compound  space group  case  theory  formation energy E_f [eV]
ordered Ba₀.₅Sr₀.₅Te  P4/mmm  Sr_Ba× center, 32-atom cell, from the pure elements  MACE-MPA-0 (machine-learned potential)  0.03